Computed values

Crystal; Symmetry; Case; Theory; Remark; Energy relative to the Pm order with 38% unlike pairs [meV/atom]
MgZn3O4; Cm; P3m1 order; PBE+D3(BJ); doubtful: it includes the strain energy of another functional's geometry; 1.130
ordered Ga0.75Al0.25N; Pm, monoclinic; Pm order with 33% unlike pairs; PBE+D3(BJ); -; 0.380